Q: What does DFT (PBEsol) give for the (11-20) surface of Zr2CN [R-3m] (6.5 Å film)?
A: The density of electronic states g(E) within roughly 0.2 eV on either side of the Fermi level is 0.503 states/eV per atom.

Q: What does DFT (r2SCAN) give for the (110) surface of B19 MoIr [Pmma] (10.6 Å film)?
A: The density of electronic states g(E) within roughly 0.2 eV on either side of the Fermi level is 0.830 states/eV per atom.

Task: estimate the DFT (PBE) result for the L12 Ni3Mn(1 1 1) surface [#221] (4.1 Å film).
Answer: density of electronic states g(E) within roughly 0.2 eV on either side of the Fermi level 1.125 states/eV per atom, near-E_F spin polarization -55.95 % and maximum spin magnetic moment on a single atom 3.553 Bohr magnetons

Task: estimate the DFT (PBEsol) result for a (111) film of NiSi2 (about 12 Å thick).
Answer: density of electronic states g(E) within roughly 0.2 eV on either side of the Fermi level 0.302 states/eV per atom

Q: What does DFT (r2SCAN) give for a thin film exposing the (010) face of ordered Sn0.5Ge0.25Si0.25 (about 8 Å thick (on the ordered crystal's own axes), with C for the outermost Ge) (remark: doubtful)?
A: The density of electronic states g(E) within roughly 0.2 eV on either side of the Fermi level is 0.311 states/eV per atom.

Q: What does DFT (PBE) give for the Ru2HfSc(1 1 0) surface [#123] (4.6 Å film)?
A: The density of electronic states g(E) within roughly 0.2 eV on either side of the Fermi level is 1.055 states/eV per atom.

Q: What does DFT (PBEsol) give for the Ir2MoZrSi2(1 0 0) surface [#31] (3.8 Å film)?
A: The density of electronic states g(E) within roughly 0.2 eV on either side of the Fermi level is 0.886 states/eV per atom.

Task: estimate the DFT (PBEsol) result for the (10-10) surface of TiTaC2 [R-3m] (3.6 Å film).
Answer: density of electronic states g(E) within roughly 0.2 eV on either side of the Fermi level 0.374 states/eV per atom

Task: estimate the DFT (PBE) result for the Hf3CN2(1 0 0) surface [#12] (14.6 Å film).
Answer: density of electronic states g(E) within roughly 0.2 eV on either side of the Fermi level 0.380 states/eV per atom

Task: estimate the DFT (PBE) result for the CuMgAs(0 0 1) surface [#129] (18.7 Å film).
Answer: density of electronic states g(E) within roughly 0.2 eV on either side of the Fermi level 0.080 states/eV per atom

Task: estimate the BLYP result for the bcc Mo(1 1 1) surface (6.3 Å film).
Answer: density of electronic states g(E) within roughly 0.2 eV on either side of the Fermi level 1.178 states/eV per atom

Task: estimate the DFT (PBEsol) result for the CoMnBe2(1 1 0) surface [#225] (5.6 Å film).
Answer: density of electronic states g(E) within roughly 0.2 eV on either side of the Fermi level 0.668 states/eV per atom, near-E_F spin polarization -26.48 % and maximum spin magnetic moment on a single atom 2.914 Bohr magnetons

Q: What does DFT (LDA) give for a thin film exposing the (10-10) face of Ti (about 14 Å thick, with Mo for the outermost Ti)?
A: The density of electronic states g(E) within roughly 0.2 eV on either side of the Fermi level is 1.338 states/eV per atom.

Q: What does DFT (PBEsol) give for the ordered Ta0.25Nb0.75N(1 0 0) surface [#44] (4.4 Å film)?
A: The density of electronic states g(E) within roughly 0.2 eV on either side of the Fermi level is 0.740 states/eV per atom.

Task: estimate the DFT (LDA) result for the Nb2TiCN2(10-10) surface [#164] (5.4 Å film).
Answer: density of electronic states g(E) within roughly 0.2 eV on either side of the Fermi level 0.535 states/eV per atom

Task: estimate the PBE+D3(BJ) result for SnHfS4 [#12].
Answer: density of electronic states g(E) within roughly 0.2 eV on either side of the Fermi level 0.068 states/eV per atom